Computed values

* tetragonal ScMo (P4/nmm): r²SCAN surface energy of the most stable facet and termination 0.82 J/m2, work function ϕ of the energetically favoured termination of the easiest-to-form crystal face 2.91 eV
* Sc6MgIr5 (Immm): r²SCAN cell volume per atom 17.1 Å^3/atom
* hexagonal Sr3Cu8Sn4 (P6_3mc): RPBE DFT-RPBE adsorption energy E_ads of H -0.49 eV
* hexagonal Ni3In (P6_3/mmc), (0001) surface: r²SCAN H2S adsorption energy ΔE_ads in the molecular state from r2SCAN -0.85 eV
* orthorhombic CdAl4As4S (Pmn2_1): derived from a search for surface states (r2SCAN) surface-to-bulk band gap ratio (semilocal DFT) 97 %
* CoTcAs2O6 (C2/c), (100) surface: r2SCAN+U CO adsorption energy (ΔE_ads) at a cationic metal or metalloid center -1.05 eV
* monoclinic ScGeTe3 (P2_1/m), (001) surface: r2SCAN+rVV10 surface energy γ 0.16 J/m2
* trigonal Ga36SbN35 (P3m1): r2SCANh bandgap calculated with spin–orbit coupling (SOC) 1.69 eV, ρ 6.19 g/cm^3, formation energy ΔEcp relative to the most competing phases 81 meV/atom